Computed values

Q: What does HSE06 ΔSCF on r2SCAN+rVV10 geometries give for a Cl atom (bonded to Hf of the surface) of reacted NbCl5 (split into Cl4Nb (on Hf and O) and Cl (on Hf)) on clean monoclinic HfO2(-111) slab (surface coverage 0.76 nm⁻²) (remark: its lab check passed, but had no case like this; other products may be lower)?
A: The Cl 2p3/2 core-level binding energy (CLBE, from the surface's pre-adsorption vacuum level, aligned to one measured peak) is 202.63 eV.

Q: What does r2SCAN give for V_O–F complex near the a-ZrO2/a-SiO2 interface (depth in a-ZrO2 = 0.3 Å, relative to interface 1) (remark: one site in one model; a lower structure may be missing; not checked against measurements)?
A: The binding energy Eb referenced to an isolated F atom, positive for a bound state, for the Fermi level at the valence band maximum of amorphous ZrO2 is 3.82 eV and the energy required to remove the F atom to a free atom, with the Fermi level at midgap of amorphous ZrO2 is 5.81 eV.

Task: estimate the LAK result for interstitial F in a stack of amorphous HfO2 and amorphous SiO2 between TiN(001) electrodes with 1.7 more O per nm² (2.0 Å from the electrode's outer plane at interface 2 (with the amorphous SiO2), 8.6×10¹³ per cm²) (remark: one site in one model; not checked against measurements).
Answer: E_f(EF,electrode) relative to molecular F2 -4.41 eV

Q: What does r2SCAN+rVV10 give for the band of the Ge-H stretch of GeH bonded to three Si (one mode per cell) at the reacting site after the step SnH4(g) → SnH3* + H* (at neighbouring atoms of two dimers in one row (bare Ge and bare Ge)) on clean 2×1-reconstructed Si(001) surface (cell covering 2.4 square nanometres) (remark: the product may have lower forms)?
A: The average length of the bonds undergoing the stretching vibration is 1.542 Å and the Cartesian force constant of the bonded pair projected onto the bond axis is 14.8 eV/Å².

Q: What does transition-state theory on HSE06-D3(BJ)//r2SCAN+rVV10 with a ωB97M-V cluster correction give for the etch step (*Ge)(*Si)Ge(OH)2 + H2O(g) → (*Ge)Ge(OH)3 + *SiH (H2O breaking the Ge-Si back bond; once the site has reacted with 1 H2O) on Si0.5Ge0.5(100)-(2×1):H (one H per dimer atom) (at the Ge initially bonded to O at 1.79 and 1.80 Å, Si at 2.40 Å and Ge at 2.44 Å, breaking its 2.40 Å bond, 1.22 nm² cell) (remark: r2SCAN+rVV10 missed its lab check on barriers; one random arrangement of the alloy)?
A: The log10 reaction rate (s⁻¹ per free site, from gas, 1 Torr, 25 °C) is -21.0, the log10 reaction rate (s⁻¹ per free site, from gas, 1 Torr, 250 °C) is -11.2, the log10 reaction rate (s⁻¹ per free site, from gas, 1 Torr, 600 °C) is -5.8, the log base 10 of the per-second reaction rate constant of the adsorbed species at 25 °C is -17.1, the log base 10 of the per-second reaction rate constant of the adsorbed species at 250 °C is -4.6 and the log base 10 of the per-second reaction rate constant of the adsorbed species at 600 °C is 2.1.

Task: estimate the r2SCAN on r2SCAN+rVV10 geometries result for an N atom (in C6H17HfN2O; bonded to 2 C and Hf; one of 2 alike) of the adsorbed product of the step O-Hf(NEtMe)3* + H2O → O-Hf(NEtMe)2(OH)* + HNEtMe (earlier: Hf(NEtMe)4 binds at O-H and loses NEtMe as HNEtMe) on hydroxylated (001) surface of monoclinic ZrO2 with 7.5 bridging OH groups per nm² (surface coverage 0.93 nm⁻²) (remark: the product may have lower forms).
Answer: ground-state QTAIM charge of N -1.31 e, Bader charge of N with the core hole (hole charge included) -1.20 e, screening electrons gained by the adsorbate with the core hole (Bader count, which overstates charge transfer) 0.16 and range of initial-state N 1s core-level shifts among like atoms (max − min) 0.19 eV

Task: estimate the r2SCAN result for beryllium diffusion by exchange with a vacancy in Ni2Al3 intermetallic (P-3m1, No. 164) (substitutional on the Ni site, paired with V_Ni) (remark: this method missed its lab check; the whole cell distorts, so it may depend on the cell's size; an upper bound).
Answer: Q at fixed vacancy concentration 2.67 eV

Q: What does r2SCAN ΔSCF give for the metal atom (of those within 4 Å) whose 1s level changes most at an O vacancy (charge +2) in amorphous In-Ga-Zn-O (In:Ga:Zn = 1:3:6) (remark: not checked against measurements; a learned potential made the glass; most sites include a lasting rearrangement of the glass)?
A: The site-to-site variation (1σ) in the Ga 2p core-level shift across the 7 sites where the atom in question is Ga is 0.40 eV and the site-to-site variation (1σ) in the In 3d core-level shift across the 6 sites where the atom in question is In is 0.25 eV.

Task: estimate the PBEsol result for zinc blende ZnO with Sc on 8.33% of the cation sites and compensating vacancies on 4.17% of the cation sites (stress-free, one quasi-random Zn42Sc4O48 cell) (remark: not checked against measurements).
Answer: energy relative to the wurtzite-type (B4) structure 11.2 meV per formula unit

Q: What does RPBE//rev-vdW-DF2 give for the reaction Si3H8* → SiH3SiHSiH3* + H* on Si-terminated tetragonal MoSi2(112) precovered with 3.6 (Cp) per nm² (1.65 nm² of surface per periodic cell) (remark: not checked against measurements; the layer rearranges into a higher form than its reference, and a lower one may exist; the search may have missed a lower arrangement of the layer)?
A: The ΔE of reaction with adsorbates at infinite separation is 1.18 eV.

Q: What does r2SCAN give for near-interfacial O_i defect in an a-HfO2/a-InGaZnO4 stack (on the a-InGaZnO4 side, 4.5 Å from interface 2, bonds: 2 O at charge +2, 1 In and 2 Zn at charge -2, Fermi level at the valence band maximum of a-InGaZnO4, chemical potential from O2 molecules) (remark: one site in one model; not checked against measurements)?
A: The defect formation energy in charge state 0 is 1.26 eV.

Q: What does r2SCAN+rVV10 give for initially bare Ag(100), after adsorbing 18.1 F per nm² (1.33 nm² cell) (remark: a rebuilt layer, which a real surface needn't reach)?
A: The ⟨Q_Bader⟩ for added F bound to 6 Ag, the highest of which is more than 0.6 Å above it is -0.75 e and the average d(F–Ag) (added F bound to 6 Ag, one or more of which sit over 0.6 Å above it) is 2.481 Å.